Crystal, Symmetry, System, Functional, Remark, Result, experiment
BeSc₂Se₄, No. 227, -, r2SCAN, -, formation energy per atom -1.6 eV/atom, -
CsNa₂O₄RbTi, No. 46, -, r2SCAN+rVV10, -, shear modulus of elasticity 15 GPa; Young's modulus E 39 GPa, -
Mg₂O₇Zn₅ (010), No. 9, -, r2SCAN, "on (010), nearest to O and Zn", ΔE‡_diss from H₂(g) (r²SCAN) 0.03 eV; DFT-r2SCAN reaction barrier for H₂ dissociation from the adsorbed molecular precursor 0.23 eV; DFT-r2SCAN transition-state energy for bond cleavage in H₂ 0.03 eV, -
Hf₃N₂P₂, No. 166, -, r2SCAN, -, magnetic moment per atom 0.0 μB per atom, -
AuNa₃O₂, No. 72, -, "the study of doping limits (r2SCAN, against HSE06's band edges)", -, p-type doping limit relative to the valence band maximum -1.83 eV; n-type doping limit below the CBM 1.02 eV, -
HfN₂Zn, No. 156, -, r2SCAN, -, theoretical density 9.37 g/cm^3; E_hull (compound itself excluded from the hull) -69 meV atom⁻¹; cohesion energy 5.53 eV/atom, -
CsZr12Si12Te7Se5I, Amm2, -, r2SCAN+rVV10, -, E_hull (compound itself excluded from the hull) 14 meV atom⁻¹; cohesion energy 5.36 eV/atom; Fermi-level density of states 0.17 per eV per atom, -
Ag2Hg2PdF18, P-3, -, HSEsol, -, calculated bandgap energy 3.0 eV, -
AgI₅Li₄, No. 33, -, r2SCAN+rVV10, -, shear modulus of elasticity 5 GPa; Young's modulus E 14 GPa, -
Na₂O₇W₂, No. 64, -, "an optimally tuned hybrid (PBE-based, with a spin-orbit correction)", -, "offset of the lowest direct gap above the band gap, calculated with the optimally tuned hybrid 0.01 eV", -
Cu3O4, C2/m, (310) surface, r2SCAN+U+rVV10, -, surface formation energy 0.8 J/m2, -
C54 Si₂Ti, No. 70, -, r2SCAN, -, shear modulus of elasticity 122 GPa; Young's modulus E 288 GPa, "shear modulus = 115 GPa, Young's modulus = 255.6 GPa (orthorhombic)"
Mg₁₁S₁₆ScZn₄, No. 139, interstitial H (Hᵢ), PBEsol, -, binding energy of an extra hydrogen atom to the host lattice -0.79 eV; volume change on inserting one H atom 8.1 Å3; difference in total cell magnetic moment (with minus without one interstitial H atom) 0.00 μ_B, -
C₄Nb₃Ta, No. 65, -, r2SCAN, -, magnetic moment per atom 0.0 μB per atom, -
PPtSc, No. 189, -, r2SCAN, -, shear modulus of elasticity 57 GPa; Young's modulus E 151 GPa, -
TlRhO2(OH)2, Pc, -, r2SCAN+rVV10, -, magnetic moment per atom 0.0 μB per atom, -